Calculated properties

Within r²SCAN+rVV10, Al2InNaS4 (P4/mcc, #124) is found to have a calculated E_gap of 0.87 eV.

Within r²SCAN+U, Ni2BO6Br (R3, #146) is found to have a ΔEf of -1.06 eV/atom.

YLuBr3 (C2/m, #12) was studied in r²SCAN+rVV10, where its theoretical density equals 5.77 g/cc, its formation energy ΔEcp relative to the most competing phases equals 12 meV/atom and its cohesive energy equals 4.38 eV/atom.

Within r²SCAN, La2CuGaO6 (C2/m) is found to have an average volume per atom of 11.7 A^3/atom.

Mo2CrS4 (C2/m, #12) was studied in r²SCAN+rVV10, where its theoretical density equals 5.47 g/cc, its formation energy ΔEcp relative to the most competing phases equals 11 meV/atom, its cohesive energy equals 4.91 eV/atom and its N(EF) equals 0.30 per eV per atom.

Within r²SCAN+U+rVV10, VBr4 (vanadium(IV) bromide) (Cmc21, #36) (remark: the magnetic order is undecided) is found to have a maximum local magnetic moment of 1.00 μ_B, a saturation magnetic polarisation Js of 0.07 T and an energy advantage of parallel spin alignment over the best alternative arrangement of 0.2 meV per magnetic atom.

Zn2IrTh6 (I4/m, #87) was studied in GGA-PBE, where its ΔEf equals -0.30 eV/atom.

Within PBE+U, MnBO3 (C2/c, #15) is found to have a magnetic moment of 0.80 μB per atom.

Within r²SCAN, Sn3As2 (P-3m1, #164) is found to have a theoretical density of 5.41 g/cc, a formation energy ΔEcp relative to the most competing phases of 80 meV/atom, a cohesive energy of 3.09 eV/atom and a N(EF) of 0.106 per eV per atom.

Sr2Pb2MgO7 (P-421m) (no spin) was studied in r²SCAN, where its ΔEf equals -1.93 eV/atom.

AlCu3Li2 (R-3m, #166) was studied in r²SCAN, where its ΔEf equals -0.14 eV/atom.

NiLaSiH (I41md, #109) (element: H) was studied in GGA-PBE, where its calculated band gap after complete H removal equals 0.00 eV.

Within HSE, Cs2MgC2O6 (R-3m, #166) is found to have a calculated E_gap of 6.03 eV.

chalcopyrite copper thiogallate (I-42d, #122) was studied in HSE, where its calculated E_gap equals 2.14 eV. As measured, CuGaS2 (I-42d) has a band gap of 2.46 eV (single crystal, 110 K, direct, A transition, E parallel c, stoichiometric yellow crystal, reflection).

CsC (Pnma, #62) was studied in r²SCAN+rVV10, where its theoretical density equals 3.96 g/cc, its formation energy ΔEcp relative to the most competing phases equals 209 meV/atom and its cohesive energy equals 4.09 eV/atom.

Within r²SCAN, hexagonal barium titanium selenide is found to have a theoretical density of 5.34 g/cc, a formation energy ΔEcp relative to the most competing phases of 13 meV/atom, a cohesive energy of 4.61 eV/atom and a N(EF) of 0.19 per eV per atom.

VCl3 (vanadium trichloride) (R-3, #148) was studied in constrained RPA (on PBEsol's bands without spin), where its U_cRPA (frontier d bands) equals 3.5 eV, its cRPA Hund's coupling J for the frontier d bands equals 0.41 eV, its correlation strength U/W of the frontier d bands from constrained RPA equals 4.50 and its interionic electron-transfer cost normalised to the hopping-induced spread of the orbitals equals 2.48.

Within r²SCAN, SnS2 (stannic sulfide) (I-4, #82) is found to have a theoretical density of 2.43 g/cc and a cohesive energy of 3.44 eV/atom. As measured, SnS2 (P-3m1) has a cohesive energy of 3.49 eV per atom (heats of formation). As measured, SnS2 (α) has a density of 4.5 g/cm³.

Within r²SCAN, KMgCl3 (Pnma) is found to have a theoretical density of 2.34 g/cc, a formation energy ΔEcp relative to the most competing phases of 9 meV/atom and a cohesive energy of 3.50 eV/atom. When it is measured, the density is 2.34 g/cm³ (orthorhombic perovskite, single crystal, direct density measurement).

Within r²SCAN+rVV10, CdAgCsSe2 (Cmme, #67) is found to have a magnetic moment of 0.00 μB per atom.

WUC2 (Pnma, #62) was studied in GGA-PBEsol, where its f → unoccupied band transition energy within Hubbard-I equals 2.6 eV.

Within GGA-PBE, PdMgSm2O6 (P21/c, #14) is found to have a theoretical density of 7.22 g/cc and a formation energy ΔEcp relative to the most competing phases of -39 meV/atom.

Within r²SCAN, NbTaTi (I4mm, #107) is found to have a magnetic moment of 0.00 μB per atom.

Within GGA-PBE, LiZnMn2Te4 (I-4) is found to have a magnetic moment of 1.12 μB per atom.